First-principles data

amorphous SnO2–In2O3 (75 mol% SnO2, 25 mol% In2O3) by r2SCAN (remark: a learned potential made the glass) -> static dielectric constant 14.8
amorphous ZrO2–HfO2–GeO2 (49 mol% ZrO2, 43 mol% HfO2, 8 mol% GeO2) by r²SCAN with HSE06's shift (remark: a learned potential made the glass) -> computed Tauc gap 5.22 eV, refractive index at 633 nm 2.121
amorphous Si45Te19Se36 (at.%) by r²SCAN with HSE06's shift (remark: a learned potential made the glass) -> refractive index at 1550 nm 2.538
amorphous (In2O3)0.621(Ga2O3)0.103(SnO2)0.155(ZnO)0.121 by r2SCAN (remark: a learned potential made the glass) -> static dielectric constant 15.5